We ran DFT-r2SCAN on a neutral Se vacancy (next to 3 Ba, 1 Ca and 2 Sr) in Ba2SrCaSe4 (space group P2/m) (32-atom cell, from the pure elements) and found that its defect formation enthalpy ΔHf is 5.15 eV.